DFT results

Na$_3$LiSb$_2$Nb$_2$O$_{12}$ [R3, #146]
functional: MACE-MPA-0 (machine-learned potential)
remark: doubtful: the cell and its end members may not have kept one structure
ΔE$_{mix}$ vs. R3 Li$_2$SbNbO$_6$ and R3 Na$_2$SbNbO$_6$: 12.75 meV/atom

NaLiSbNbO$_6$ [R3, #146]
functional: MACE-MPA-0 (machine-learned potential)
remark: doubtful: the cell and its end members may not have kept one structure
ΔE$_{mix}$ vs. R3 Li$_2$SbNbO$_6$ and R3 Na$_2$SbNbO$_6$: 16.86 meV/atom